hcp nickel [P6_3/mmc] was studied in r²SCAN, where its shear modulus equals 93 GPa and its tensile modulus equals 243 GPa. Experimentally, Ni (Fm-3m) has a Young's modulus of 214 GPa (293 K). Experimentally, Ni (fcc, Fm-3m) has a shear modulus of 76 GPa.
Within r²SCAN, Pd5ZnAs [P4/mmm] is found to have a formation energy from the elements of -0.43 eV per atom.